DFT results

Compound	Case	Functional	Remark	Result
amorphous In-Ga oxide (In:Ga = 2:1)	In atom (bonded to 6 O; 3.59 Å from the defect) at an O vacancy (charge +2; the missing O was bonded to 2 In and 2 Ga; nearest metals Ga at 2.2 Å, In at 2.6 Å, In at 2.7 Å, Ga at 2.7 Å and Ga at 3.4 Å)	DFT-r2SCAN	such values missed their lab check, which had only other elements; a learned potential made the glass	¹¹⁵In quadrupolar coupling constant C_Q -160 MHz; EFG tensor asymmetry 0.62
amorphous indium-zinc oxide (1:1 In:Zn)	In atom (bonded to 5 O; 2.56 Å from the defect) at an O vacancy (charge +2; the missing O was bonded to 4 In; nearest metals In at 2.1 Å, In at 2.3 Å, In at 2.3 Å, In at 2.6 Å and Zn at 3.0 Å)	DFT-r2SCAN	such values missed their lab check, which had only other elements; a learned potential made the glass	¹¹⁵In quadrupolar coupling constant C_Q 295 MHz; EFG tensor asymmetry 0.72
amorphous 1:3:2 indium-gallium-zinc oxide	In atom (bonded to 5 O and 1 H; to 5 O without the defect; 1.82 Å from the defect) at an O vacancy holding one H (charge -1; as H on metal; the missing O was bonded to 1 In and 2 Ga; nearest metals Ga at 1.5 Å, Ga at 1.7 Å, In at 2.7 Å, Zn at 3.1 Å and In at 3.5 Å)	HSE06 on r2SCAN geometries	such values missed their lab check, which had only other elements; a learned potential made the glass; metals trap two of the electrons, and in HSE06 such forms are almost never as stable as charge +1	¹¹⁵In quadrupolar coupling constant C_Q -194 MHz
a-InGaZnO$_{4}$	In atom (bonded to 5 O; 3.65 Å from the defect) at interstitial H (charge +1; as a hydroxyl; nearest metals In at 2.6 Å, Ga at 2.7 Å, Zn at 2.7 Å, Zn at 2.8 Å and Ga at 3.0 Å)	LAK on r2SCAN geometries	such values missed their lab check, which had only other elements; a learned potential made the glass; the sign means little, as η is near 1	¹¹⁵In quadrupolar coupling constant C_Q -142 MHz
amorphous indium-zinc oxide (5:1 In:Zn)	In atom (bonded to 6 O at 2.04 to 2.40 Å), defect-free, quenched sample 2	r2SCAN with semicore states	such values missed their lab check, which had only other elements; a learned potential made the glass	¹¹⁵In quadrupolar coupling constant C_Q -313 MHz
amorphous In-Ga-Zn oxide (In:Ga:Zn = 4:2:3)	In atom (bonded to 5 O and 1 H; to 5 O without the defect; 2.14 Å from the defect) at interstitial H (charge -1; as H on metal; nearest metals In at 1.8 Å, In at 2.1 Å, Zn at 2.5 Å, Ga at 2.5 Å and Zn at 3.2 Å)	HSE06 on r2SCAN geometries	such values missed their lab check, which had only other elements; a learned potential made the glass; usually not the lowest form at this charge; the sign means little, as η is near 1	¹¹⁵In quadrupolar coupling constant C_Q -275 MHz
amorphous In-Ga-Zn oxide (In:Ga:Zn = 1:3:6)	In atom (bonded to 4 O; to 5 O without the defect; 2.84 Å from the defect) at an O vacancy holding one H (charge +1; as H on metal; the missing O was bonded to 1 In, 1 Ga and 2 Zn; nearest metals Ga at 1.9 Å, Zn at 2.0 Å, Zn at 2.4 Å, In at 2.8 Å and Zn at 3.6 Å)	HSE06 on r2SCAN geometries	such values missed their lab check, which had only other elements; a learned potential made the glass	¹¹⁵In quadrupolar coupling constant C_Q 301 MHz
amorphous 5:1:3 indium-gallium-zinc oxide	In atom (bonded to 6 O; 3.43 Å from the defect) at an O vacancy (charge +2; the missing O was bonded to 2 In and 1 Zn; nearest metals Zn at 2.0 Å, In at 2.4 Å, In at 2.5 Å, In at 3.4 Å and In at 3.5 Å)	DFT-r2SCAN	such values missed their lab check, which had only other elements; a learned potential made the glass	¹¹⁵In quadrupolar coupling constant C_Q 188 MHz; EFG tensor asymmetry 0.07
amorphous In-Ga-Zn oxide (In:Ga:Zn = 5:1:6)	In atom (bonded to 4 O; to 5 O without the defect; 2.33 Å from the defect) at an O vacancy holding one H (charge -1; as H on metal; the missing O was bonded to 1 In, 1 Ga and 1 Zn; nearest metals In at 1.7 Å, In at 2.0 Å, In at 2.3 Å, Zn at 2.3 Å and Zn at 3.7 Å)	HSE06 on r2SCAN geometries	such values missed their lab check, which had only other elements; a learned potential made the glass; the structure isn't a minimum in HSE06; metals trap two of the electrons, and in HSE06 such forms are almost never as stable as charge +1	¹¹⁵In quadrupolar coupling constant C_Q 229 MHz
amorphous 2:2:1 indium-gallium-zinc oxide	In atom (bonded to 6 O; 3.75 Å from the defect) at interstitial H (charge -1; as H on metal; nearest metals In at 1.7 Å, Ga at 2.5 Å, Ga at 2.6 Å, Zn at 3.2 Å and Ga at 3.3 Å)	LAK on r2SCAN geometries	such values missed their lab check, which had only other elements; a learned potential made the glass; usually not the lowest form at this charge; includes a lasting rearrangement of the glass	¹¹⁵In quadrupolar coupling constant C_Q 188 MHz
amorphous indium-gallium oxide (3:1 In:Ga)	In atom (bonded to 6 O; 2.82 Å from the defect) at an O vacancy holding one H (charge -1; as H on metal; the missing O was bonded to 4 In; nearest metals Ga at 1.6 Å, In at 2.2 Å, In at 2.3 Å, In at 2.6 Å and In at 3.7 Å)	DFT-r2SCAN	such values missed their lab check, which had only other elements; a learned potential made the glass; it may ionize in a larger cell; metals trap two of the electrons, and in HSE06 such forms are almost never as stable as charge +1	¹¹⁵In quadrupolar coupling constant C_Q 133 MHz; EFG tensor asymmetry 0.56
amorphous 1:1:2 indium-gallium-zinc oxide	In atom (with a share of the trapped electrons; neighbours O at 2.18, 2.19, 2.31 and 2.32 Å; nearest metal In at 2.89 Å; 3.76 Å from the defect) at interstitial H (charge -1; as a hydroxyl; nearest metals Ga at 2.3 Å, Zn at 2.4 Å, Zn at 2.5 Å, Zn at 2.5 Å and In at 3.1 Å)	HSE06 on r2SCAN geometries	such values missed their lab check, which had only other elements; a learned potential made the glass; it may ionize in a larger cell; metals trap two of the electrons, and in HSE06 such forms are almost never as stable as charge +1	¹¹⁵In quadrupolar coupling constant C_Q -298 MHz; EFG tensor asymmetry 0.14